compound & system & functional & remark & BE(Cl 2p3/2) relative to E_vac of the surface prior to adsorption (single-line experimental calibration) [eV] \\
\hline
adsorbate-free (100) surface of Si0.5Ge0.5 with p(2×2)-ordered tilted dimers & Cl atom (bonded to Zr, and to Si of the surface; one of 2 alike) of intact adsorbed ZrCl4, at a coverage of 0.82/nm² & HSE06 ΔSCF on r2SCAN+rVV10 geometries & its lab check passed, but had no case like this; one random arrangement of the alloy & 204.60 \\